Computed values

SiO$_2$ (amorphous, surface OH: 4.1 nm⁻²), band of the bend of CH bonded to two C and Hf (mixed with the C-C stretch of CH bonded to two C and Hf; the 4th highest in wavenumber of 6 such; 2 modes per cell) at the reacting site before the step O-H* + (O)2Hf(C5H5)(NMe2)* → (O)3Hf(C5H5)* + HNMe2 (earlier: HfCp(NMe2)3 binds at O-H and loses NMe2 as HNMe2, then the grafted group loses NMe2 as HNMe2 to another O-H), simulation cell of 1.5 nm²
functional: r²SCAN+rVV10
remark: such values missed their lab check in r2SCAN+rVV10; one small patch, and a learned potential made the glass
harmonic wavenumber of the band's lowest mode: 1029 cm-1
harmonic wavenumber of the band's highest mode: 1036 cm-1
harmonic wavenumber (as seen by a field normal to the surface): 1030 cm-1
harmonic wavenumber (as seen by a field parallel to the surface): 1035 cm-1